bare, unpassivated amorphous Al₂O₃, surface O atom (bonded to 3 Al; 1.3 Å below the adsorbate-free surface's top heavy atom) beside intact adsorbed pyridine, areal coverage of 0.90 per square nanometer
functional: PBEsol ΔSCF on r2SCAN+rVV10 geometries
remark: one small patch, and a learned potential made the glass; a bond of the surface opens
binding energy E_b of the oxygen 1s level with respect to the vacuum level of the surface without adsorbates (calibrated to one measured line): 537.06 eV
O 1s core-level shift with respect to the substrate line: 0.17 eV

TiO₂(001) (anatase, hydroxylated, terminal OH at 4.7 nm⁻²), surface O atom (bonded to H and Ti, and to Ti of the adsorbate; 0.4 Å above the adsorbate-free surface's top heavy atom) beside the adsorbed product of the step O-Ti(OMe)3* + H2O → O-Ti(OH)(OMe)2* + MeOH (earlier: Ti(OMe)4 monomer binds at O-H and loses OMe as MeOH), areal coverage of 0.78 per square nanometer
functional: HSE06 ΔSCF on r2SCAN+rVV10 geometries
remark: its lab check passed, but had no case like this; the real surface's full reconstruction is left out; the product may have lower forms
binding energy E_b of the oxygen 1s level with respect to the vacuum level of the surface without adsorbates (calibrated to one measured line): 537.74 eV
O 1s core-level shift with respect to the substrate line: 1.99 eV